gaseous SiCl2(NH2)2, name: diaminodichlorosilane by ωB97M-V//ωB97X-D3(BJ) (remark: the ion is at best metastable) → weight of Si-centered 3p orbitals in the relaxed anion's excess-electron orbital 28 %, weight of Si-centered 3s orbitals in the relaxed anion's excess-electron orbital 26 %, weight of Cl-centered 3p orbitals in the relaxed anion's excess-electron orbital 21 %, weight of N-centered 2p orbitals in the relaxed anion's excess-electron orbital 16 %, share of the attached electron's orbital in the relaxed anion not accounted for by the isolated atoms' occupied shells 7 %, √⟨r²⟩ of the excess-electron orbital at the anion's equilibrium structure 2.0 angstrom
gaseous c-Si6H12, name: cyclohexasilane by ωB97M-V//ωB97X-D3(BJ) → weight of Si-centered 3p orbitals in the relaxed anion's excess-electron orbital 52 %, weight of Si-centered 3s orbitals in the relaxed anion's excess-electron orbital 25 %, weight of H-centered 1s orbitals in the relaxed anion's excess-electron orbital 16 %, share of the attached electron's orbital in the relaxed anion not accounted for by the isolated atoms' occupied shells 7 %, √⟨r²⟩ of the excess-electron orbital at the anion's equilibrium structure 2.8 angstrom